1. Sr₂GaCmO₅ (space group Fmmm): r2SCAN shifted to the HSE06 gap n (E ∥ a, λ = 589 nm) 2.00, index of refraction for b-polarized light (589 nm) 2.00, c-axis refractive index at 589 nm 1.99
2. CsLiPaS3 (space group Cmcm): r2SCAN+rVV10 shifted to the HSE06 gap n (E ∥ a, λ = 589 nm) 2.27, index of refraction for b-polarized light (589 nm) 2.08, c-axis refractive index at 589 nm 2.22